Within PBEsol, a thin (10-10)-oriented layer of LiAuSn (approx. thickness 8 Å, Zn instead of the outermost Sn) is found to have a DOS within ~0.2 eV of E_F of 0.309 states/eV per atom. O-site N in α-lithium metagallate (1 in every 14 substituted) was studied in SevenNet-l3i5 (machine-learned potential), where its ΔE_sub equals 5.08 eV. Within PW91, the (0001) surface of hexagonal close-packed germanium (12.5 Å thin film) is found to have an E_vac − E_F of 4.39 eV. Measurements on Ge (diamond, Fd-3m) find a work function of 5 eV. Within WC, Ge-site Ga (site 2 of 3) in ordered Ge1.5Si1.5N4 in Pm (1 in every 6 substituted) (remark: doubtful: the moment doesn't fit the electron count, so bands are partly filled on this k-mesh) is found to have a total spin moment per cell of 0.747 μ_B and a maximum site-projected spin moment of 0.095 μ_B. Within r²SCAN, a neutral missing S atom in RbInS2 in I4/mcm (32-atom supercell) is found to have a mean outward NN displacement Δr around the defect of -0.196 Å and a max. displacement of host atoms of 0.239 Å. ordered CdSe0.5Te0.5 in P3m1 was studied in r²SCAN, where its cell parameter a equals 4.491 Å and its cell length c equals 21.98 Å. ordered Sn1.5Ge1.5N4 in Pm was studied in r²SCAN, where its computed max. energy gap near E_F equals 1.340 eV and its computed occupied-unoccupied gap equals 1.340 eV. A neutral P vacancy in SrSnP in P4/nmm (24-atom cell, from the pure elements) was studied in r²SCAN, where its formation energy E_f equals 1.33 eV.